Relaxed structures from a DFT study of C at the coincidence interface of Ru(0001) with two sheets of graphene

They can include metastable forms and reference structures, such as a clean host or a free molecule. Learned potentials proposed many of the starting structures, and made any amorphous part.

A slab (C65Ru91, net moment 0.6 μB), relaxed in r2SCAN+rVV10 with the first 45 atoms held:
156
Lattice="9.4387 2.3355 0 -6.7419 7.0064 0 0 0 32.23" pbc="T T F"
C 0.99 0.979 9.718
C 2.339 0.591 9.763
C 3.349 1.564 9.815
C 0.652 2.34 9.763
C 9.419 2.34 9.763
C -0.696 2.728 9.815
C 8.071 2.727 9.815
C 3.01 2.925 9.8
C 1.661 3.314 9.815
C 5.372 3.507 9.839
C 4.023 3.898 9.829
C 7.733 4.089 9.8
C 6.385 4.48 9.829
C 3.686 5.261 9.839
C 6.048 5.844 9.839
C -4.065 6.236 9.815
C 4.7 6.234 9.829
C 4.363 7.597 9.8
C 3.015 7.985 9.815
C 4.696 1.176 9.93
C 7.061 1.758 9.931
C 5.709 2.147 9.916
C -1.033 4.089 9.93
C -2.381 4.481 9.916
C 1.326 4.673 9.931
C 2.339 5.649 9.916
C -2.72 5.847 9.931
C 2.005 7.013 9.93
C -0.021 5.062 10.002
C -1.71 6.819 10.002
C 0.657 7.403 10.002
C -0.358 6.428 10.066
Ru -0.355 1.76 13.117
Ru 2.34 1.753 13.117
Ru 5.035 1.762 13.11
Ru -1.71 4.089 13.11
Ru 1.001 4.087 13.111
Ru 3.694 4.088 13.114
Ru 6.385 4.1 13.114
Ru -5.756 6.429 13.117
Ru -3.065 6.421 13.111
Ru -0.358 6.428 13.096
Ru 2.343 6.426 13.11
Ru 5.028 6.424 13.114
Ru 0.99 8.775 13.111
C 2.152 1.328 4.719
C 1.956 2.079 6.026
C -4.41 7.582 6.023
C -0.046 0.053 6.404
C 4.672 1.221 6.433
C -0.388 1.433 6.406
C 0.6 2.412 6.369
C 4.331 2.6 6.42
C 3 3.005 6.372
C -5.457 6.655 6.361
C -3.057 7.249 6.385
C -1.733 1.816 6.524
C 7.03 1.815 6.545
C 6.693 3.175 6.534
C 5.342 3.567 6.529
C 0.283 3.757 6.545
C 2.654 4.344 6.536
C -3.756 4.924 6.549
C -5.111 5.316 6.525
C -2.74 5.903 6.55
C 1.64 8.429 6.533
C -2.071 3.177 6.583
C -3.421 3.571 6.587
C -1.063 4.147 6.619
C 1.299 4.736 6.563
C 5.007 4.928 6.575
C 3.663 5.317 6.6
C -1.394 5.512 6.632
C 0.964 6.089 6.612
C -0.386 6.484 6.614
C 3.319 6.678 6.6
C 1.975 7.068 6.59
C -0.725 7.844 6.556
Ru -0.357 4.872 15.15
Ru -1.705 7.205 15.15
Ru 0.989 7.205 15.15
Ru -1.706 2.537 15.157
Ru 0.993 2.536 15.155
Ru 3.69 2.534 15.157
Ru 6.384 2.536 15.156
Ru 9.079 2.535 15.155
Ru -3.055 4.869 15.156
Ru 2.341 4.87 15.156
Ru 5.036 4.87 15.162
Ru -4.402 7.204 15.155
Ru 3.686 7.204 15.158
Ru -0.358 1.757 17.288
Ru 2.339 1.756 17.288
Ru 5.036 1.754 17.287
Ru -1.706 4.093 17.287
Ru 0.989 4.093 17.286
Ru 3.686 4.091 17.289
Ru 6.384 4.091 17.29
Ru -5.752 6.427 17.288
Ru -3.054 6.427 17.286
Ru -0.358 6.427 17.284
Ru 2.337 6.427 17.287
Ru 5.035 6.428 17.29
Ru 0.989 8.761 17.286
Ru -1.707 2.534 19.421
Ru 0.99 2.534 19.421
Ru 3.687 2.533 19.421
Ru 6.384 2.533 19.422
Ru 9.08 2.533 19.421
Ru -3.055 4.869 19.422
Ru -0.358 4.869 19.421
Ru 2.338 4.869 19.421
Ru 5.035 4.869 19.422
Ru -4.403 7.204 19.421
Ru -1.706 7.204 19.421
Ru 0.99 7.204 19.421
Ru 3.686 7.204 19.421
Ru -0.358 1.756 21.558
Ru 2.338 1.756 21.558
Ru 5.035 1.756 21.558
Ru -1.706 4.092 21.558
Ru 0.99 4.092 21.558
Ru 3.687 4.091 21.558
Ru 6.384 4.092 21.558
Ru -5.752 6.427 21.558
Ru -3.055 6.427 21.558
Ru -0.358 6.427 21.558
Ru 2.338 6.427 21.558
Ru 5.035 6.427 21.558
Ru 0.99 8.763 21.558
Ru -1.705 2.535 23.689
Ru 0.991 2.535 23.689
Ru 3.688 2.535 23.689
Ru 6.385 2.535 23.689
Ru 9.082 2.535 23.689
Ru -3.054 4.87 23.689
Ru -0.357 4.87 23.689
Ru 2.34 4.87 23.689
Ru 5.036 4.87 23.689
Ru -4.402 7.206 23.689
Ru -1.705 7.205 23.689
Ru 0.991 7.206 23.689
Ru 3.688 7.206 23.689
Ru -0.358 1.758 25.733
Ru 2.339 1.757 25.733
Ru 5.036 1.757 25.733
Ru -1.706 4.093 25.733
Ru 0.991 4.093 25.733
Ru 3.688 4.093 25.733
Ru 6.384 4.093 25.733
Ru -5.751 6.428 25.733
Ru -3.054 6.428 25.733
Ru -0.358 6.428 25.733
Ru 2.339 6.428 25.733
Ru 5.036 6.428 25.733
Ru 0.991 8.764 25.733
